CrMgF6 in R-3 / HSE06 / magnetic moment: 0.2 Bohr magnetons per atom
ZnCdSeTe in Cc / LDA (remark: without LO-TO splitting) / maximum zone-center phonon frequency (no LO-TO splitting): 222 cm⁻¹
TiYSb in P4/nmm / r2SCAN / electrical resistivity at 300 K: 45 μΩ cm
Al3Fe2Ca in P4/mmm / HISS / magnetic moment: 0.9 Bohr magnetons per atom
Hf4SeS in P-6m2 / revTPSS / V/N: 20 Å³/atom
VYOSe2 in C2/m, at 5 GPa / PBEsol (remark: without LO-TO splitting) / maximum zone-center phonon frequency (no LO-TO splitting): 493 cm⁻¹
Hf3Ba4O10 in I4/mmm, at 4 GPa / MACE-MPA-0+D3(BJ) (machine-learned potential) / V/N: 15 Å³/atom
Be2Ti in P6/mmm / r2SCAN / (ρλ)_ab: 9.662 10⁻¹⁶ Ω m² / bulk resistivity × MFP, c direction: 7.522 10⁻¹⁶ Ω m²
PtSrO3 in P63mc / r2SCAN (remark: without LO-TO splitting) / maximum zone-center phonon frequency (no LO-TO splitting): 647 cm⁻¹
TeSe2 in R-3m / rev-vdW-DF2 / V/N: 28 Å³/atom
CaTlO6Br in P312, on the lattice of CaTlO6I / GAM (remark: doubtful) / static dielectric constant ε_0: 19
MgTeO4 in I-4 / MACE-MPA-0+D3(BJ) (machine-learned potential) / V/N: 21 Å³/atom
GaSc2 in I4/mmm / r2SCAN / (ρλ)_ab: 12.62 10⁻¹⁶ Ω m²
PdAu5 in Cmmm, on the lattice of NiAu5 / HSE06 / computed VBM–CBM gap: 0.0 eV
Y2NaCsSe4 in P-6m2 / PBEsol / V/N: 28 Å³/atom
Au5Si in P-62m / LDA / mean density of states in a window of roughly ±0.2 eV centred on E_F: 0.348 states/eV per atom
B1 CdSe, -1% biaxial strain in the (001) plane / HSE12 (remark: doubtful) / computed smallest direct gap: 2.318 eV [observed: unstrained CdSe (P63mc): band gap = 1.7 eV (300 K)]
HfSr2O4 in Pbam / r2SCAN / formation energy from the elements: -3.4 eV per atom
Ag2CaSr in P4/mmm / PBEsol / electrical resistivity at 300 K: 14 μΩ cm
TiZrHfTeS5 in P1 / DD-RSH-CAM / computed VBM–CBM gap: 1.0 eV
HgZn2SSe2 in P3m1 / HSE06 / computed VBM–CBM gap: 1.0 eV
Ge2Sn4Se5Te in P3m1, -1.5% biaxial strain in the (11-20) plane / SevenNet-l3i5 (machine-learned potential) (remark: without LO-TO splitting) / maximum zone-center phonon frequency (no LO-TO splitting): 176 cm⁻¹
Pb2Au2LiNaTe4 in P2, -3% uniaxial strain along [100], other dimensions held / HSE06 / average nearest-neighbor distance: 2.780 Å / min. Te–1NN distance: 2.584 Å / maximum first-shell Te–neighbour separation r_max: 2.586 Å
Al2Cu2S2TeSe in P1 / PBEsol / formation energy from the elements: -0.6 eV per atom
NiTe in R-3m, +2% uniaxial strain along [1-100] / HSE06+D3(BJ) (remark: without LO-TO splitting) / maximum zone-center phonon frequency (no LO-TO splitting): 256 cm⁻¹
BaMnSi in P4/nmm / rVV10 / lowest optical phonon frequency at Γ (imaginary shown as negative): 59.86 cm⁻¹
CaAg3Ge in P4mm / r2SCAN / mean density of states in a window of roughly ±0.2 eV centred on E_F: 0.457 states/eV per atom / ħω_p (directional average): 5.060 eV / ab-plane unscreened plasma frequency: 5.009 eV / c-axis Drude plasma frequency: 5.159 eV / orientation-averaged ρλ product: 14.46 10⁻¹⁶ Ω m² / (ρλ)_ab: 14.66 10⁻¹⁶ Ω m²
VTi2Si2 in P4/mbm, +1% uniaxial strain along [110], other dimensions held / optB86b-vdW / mean density of states in a window of roughly ±0.2 eV centred on E_F: 0.567 states/eV per atom
GaAl2In5N8 in Cm / r2SCAN / V/N: 14 Å³/atom
ZnMgSe2 in P-4m2 / r2SCAN / V/N: 24 Å³/atom
Na5KH4F2 in Cmmm / r2SCAN / directionally averaged hole effective mass (harmonic mean): 1.492 m_e / maximum phonon frequency at Γ (simulation cell): 980.1 cm⁻¹ / E_mix (ref. K3H2F and Na3H2F, both I4/mmm): 32.58 meV atom⁻¹
Nb5HfN6 in P-6m2 / MACE-MPA-0 (machine-learned potential) / bulk modulus B_0: 343 GPa